Calculated properties

[r2SCAN meta-GGA] Ba3Pt7Ga2 [C2/m], (100) surface, 9.2 Å film: work function = 3.33 eV